DFT results

BEEF-vdW gives Sr2WAgO6 in C2/m an average DOS within approximately ±0.4 eV of the Fermi level of 0.231 states/eV per atom. r2SCAN+D4 predicts that a Te atom occupying an I lattice site in RaBiO2I in Cmcm, No. 63 (1 in 8) has a net magnetic moment of the simulation cell (spin only) of 1 μB and a largest local magnetic moment (spin contribution) of 0.715 μB. BEEF-vdW predicts that a (1 1 0) slab of SrSbO2Cl in P2_1/m, No. 11 (10.5 Å film) has a CBM depth below vacuum of 3.06 eV. rev-vdW-DF2 predicts that La2WMoC3 in Cm has a calculated band-gap energy of 0.00 eV. LDA gives Ca2MnSnSe4 in P2/m, No. 10 a largest local magnetic moment (spin contribution) of 4.744 μB. DD-RSH-CAM gives a P atom occupying a Mg lattice site in LiNbO3-type MgTiO3 (1 in 8) a calculated E_LUMO − E_HOMO of 0.000 eV, a net magnetic moment of the simulation cell (spin only) of 1 μB and a largest local magnetic moment (spin contribution) of 0.209 μB. HSE06 gives Zn substituting for Al (3-fold site) in PdAl3 in P21/m (1 in 36) an average DOS within approximately ±0.4 eV of the Fermi level of 0.211 states/eV per atom. MACE-MPA-0 (machine-learned potential) predicts that ScAlTa2O8 in Cmmm, No. 65 has a lowest optical phonon frequency at Γ (imaginary shown as negative) of 37.46 cm^-1.